First-principles data

A neutral Te vacancy (site 2 of 6) in MgCd2Zn3Te6 (space group Pm) (24-atom cell) was studied in hybrid DFT (HSE06), where its theoretical widest band gap in the vicinity of the Fermi level equals 1.171 eV and its theoretical energy gap between occupied and unoccupied states equals 1.171 eV.

Within BLYP, InGaSe2Te2 (space group P1, no. 1) is found to have an average electron effective mass of 0.22 m_e.

Within hybrid DFT (HSE06), RhPt5 (space group P4/mmm, no. 123) (remark: doubtful: it includes the strain energy of another functional's geometry) is found to have a formation energy from the elements of 0.0 eV/atom.

Within hybrid DFT (HSE06), nitrogen at the oxygen position (NO) (site 4 of 8) in HfTiGe2O8 (space group Cm, no. 8) (1 in 24) is found to have an a of 10.46 Å, a b of 3.768 Å, a cell length c of 7.554 Å, an average of the 3 shortest interatomic distances from the doping site of 1.977 Å and a ΔV_atom/V_atom of 0.567 %.

Within DFT-PBEsol, a (100) slab of WMo2Co2 (space group I4mm, no. 107) (10.8 Å film) is found to have a mean density of states in a window of roughly ±0.2 eV centred on EF of 1.099 states/eV per atom, a degree of spin polarisation around EF of -20.00 % and a maximum site-projected spin moment of 0.924 Bohr magnetons.

A (110) slab of ordered PbS0.5Se0.5 (space group I41/amd, no. 141) (8.5 Å film) was studied in DFT-PBEsol, where its ionization potential (IP) equals 4.7 eV.

Within DFT-PBEsol, Mg3ZnHgSTe4 (space group Cm, no. 8) (remark: doubtful: the gap is so narrow that the bands may be inverted) is found to have an average electron effective mass of 0.11 m_e.

A free-standing 2D crystal of Bi3Te4 (space group R-3m, no. 166) (2 layers) was studied in DFT (LDA) (remark: doubtful), where its mean density of states in a window of roughly ±0.2 eV centred on EF equals 0.407 states/eV per atom.